Calculated properties

According to r²SCAN, LaSnSbS6 (space group P312) has a lowest zone-center optical phonon frequency (negative if imaginary) of 65.68 cm-1.
At the PBEsol level, MgV4GaC2 (space group P-6m2) shows a lowest zone-center optical phonon frequency (negative if imaginary) of 91.35 cm-1, a phonon-limited in-plane resistivity ρ$_{ab}$ at room temperature of 25.29 micro-ohm cm, a phonon resistivity ρ$_{ph}$ parallel to c at room temperature of 134.1 micro-ohm cm, a total EPC strength λ of 0.269 and an electron mean free path at room temperature of 6.260 nm.